crystal, case, method, remark, calculated E_g (counting any defect levels) [eV]
P42/nmc tetragonal HfO2 containing 6.25% magnesium and 12.5% niobium on the metal sites, "fully relaxed, single Hf26Nb4Mg2O64 SQS", r2SCAN+rVV10, "not checked against measurements; the tetragonal cell is distorted, and is tetragonal only on average", 3.34